* SiO2/Si(111) stack, Si atom (bonded to 1 H at 1.71 Å and 4 Si at 2.35 to 2.54 Å; bonded to the added H; 3.6 Å into the Si from the interface) at interstitial H (charge -1; 3.0 Å into the Si from the interface) in a stack: PBEsol ΔSCF on HSE06 geometries (remark: atoms' shifts narrowly missed their lab check; one small model of the interface; the frozen core made Si's shifts 12% too large in test molecules) core-level Si 2p binding-energy shift (relative to the mean line inside the Si without the defect) -0.36 eV, initial-state part of the Si 2p shift (relative to the mean line inside the Si without the defect) -0.40 eV, final-state (screening) part of the Si 2p shift (relative to the mean line inside the Si without the defect) 0.04 eV